DFT results

According to HSE06 on r²SCAN geometries, a Zn atom (bonded to 4 O; 2.62 Å from the defect) at an O vacancy holding one H (charge +1; as H on metal; the missing O was bonded to 2 Ga and 1 Zn; nearest metals Ga at 1.8 Å, Ga at 1.9 Å, Zn at 2.6 Å, Zn at 3.0 Å and Zn at 3.2 Å) in amorphous InGaZnO4 of low density (5.24 g/cm³) (remark: such values missed their lab check; a learned potential made the glass) has a quadrupole coupling C_Q of ⁶⁷Zn of -40.0 MHz.